Computed values

When monoclinic LaMnN₃ [No. 12] is calculated with DFT (r2SCAN), the net magnetic moment is 0.00 μB per atom. We ran DFT (r2SCAN) on tetragonal Ca₂Rh₄Sn₃Ge [No. 115] and found that its mean Bader basin volume (Ca) is 14.4 Å³, its mean Bader basin volume (Rh) is 23.1 Å³, its mean Bader basin volume (Sn) is 21.7 Å³ and its mean Bader basin volume (Ge) is 19.1 Å³. When ZrTaRu2Si2 [Pm] is calculated with DFT (r2SCAN), the electrons per atom (filled shells, Si 3p) is 2.9 and the band centre from the Fermi level (filled shells, Si 3p) is -3.95 eV. We ran r2SCAN shifted to the HSE06 gap on monoclinic LiNb₃O₈ [No. 15] and found that its refractive index at long wavelengths is 2.24, its electronic permittivity is 5.01, its refractive index at 589 nm is 2.31, its birefringence at long wavelengths is 0.147, its birefringence at 589 nm is 0.167 and its Abbe number is 24.